HSE06 on r2SCAN geometries predicts that a Ga atom (bonded to 4 O; 2.34 Å from the defect) at interstitial H (charge +1; as a hydroxyl; nearest metals Ga at 2.3 Å, In at 2.8 Å, Ga at 3.0 Å, Zn at 3.1 Å and Ga at 3.2 Å) in amorphous mixed oxide of indium, gallium and zinc in the atomic proportions 1:4:1 (remark: such values missed their lab check; a learned potential made the glass; includes a lasting rearrangement of the glass) has a ⁷¹Ga quadrupolar coupling constant C_Q of 18.7 MHz. HSE06 on r2SCAN geometries gives a Ga atom (bonded to 4 O; 3.59 Å from the defect) at interstitial H (charge -1; as H on metal; nearest metals In at 1.7 Å, In at 2.3 Å, Ga at 3.0 Å, In at 3.1 Å and Ga at 3.1 Å) in amorphous ternary oxide containing indium and gallium in a mole ratio of 1 to 2 (remark: such values missed their lab check; a learned potential made the glass; usually not the lowest form at this charge) a ⁷¹Ga quadrupolar coupling constant C_Q of 16.0 MHz.